* AlY3Se6 in Cmc21, (221) facet: r2SCAN+rVV10 surface energy 0.65 J/m²
* rubidium tetraperoxotantalate in I-42m, (101) facet: r2SCAN ionization energy 3.82 eV
* K3SeI in Pnma: r2SCAN+rVV10 computed band gap 2.11 eV
* Be15MgSe8S8 in Fmm2: r2SCANh computed band gap with spin-orbit coupling 3.42 eV, density 3.36 g/cm³, energy above competing phases 39 meV/atom
* CaTl2Se2 in R-3m: G0W0 with spin-orbit coupling computed band gap 1.65 eV
* Ag32Sn7TcSe32 in Cm: r2SCAN+rVV10 (remark: the magnetic order is undecided) magnetic moment 0.00 μB per atom
* PdTi3O in I4/mcm, (001) facet: r2SCAN adsorption energy of H by r2SCAN -1.199 eV
* ZnSrAsF in P4/nmm: HSE06 complexity factor of the holes in HSE06 3.0, hole mass in HSE06, in the lightest direction 0.36 mₑ, least vertical distance from the holes' band to the next, near its edge, in HSE06 0.18 eV, assured complexity factor of the holes in HSE06 3.0, assured density-of-states mass of the holes in HSE06 1.10 mₑ